DFT results

With scalar-relativistic MP2, we obtain for a two-atom system of uncharged C and Rh in free space (lowest-energy electronic solution found, head-on encounter, energy as ECM) (remark: not checked against measurements) an apsis of the collision at 3 eV of 1.173 Å, an apsis of the collision at 10 eV of 1.095 Å, an apsis of the collision at 30 eV of 0.969 Å, an apsis of the collision at 100 eV of 0.790 Å, an apsis of the collision at 300 eV of 0.609 Å and an apsis of the collision at 1000 eV of 0.4051 Å.
Calculations on an O atom in an interstitial site of the asymmetric 64° (8 -9 1 12)/(3 2 -5 -18) GB in hcp Ru (rank 134 among 159 sites, lowest MLIP energy first, solute density 0.8 nm⁻²) with r²SCAN yield a nearest-neighbour O–Ru spacing (minimum) of 1.91 Å, a net Bader charge of the O solute atom of -0.98 e and a V_Voronoi(O solute) of 10.1 Å^3.
With rev-vdW-DF2//r²SCAN+rVV10, we obtain for TMA/GaN(10-10) (clean surface) (intact molecule, surface coverage 1.01 nm^-2) (remark: not checked against measurements; partly dissociated, with a bond stretched by over 18%; at best metastable, as a reacted form is lower in r2SCAN+rVV10) an adsorption energy referenced to ½ (AlMe3)2 of -1.71 eV.
With ωB97X-D3(BJ), we obtain for gaseous Ta(tBu)Cl4 (name: (tert-butyl)tetrachlorotantalum) a ZPE of 3.468 eV.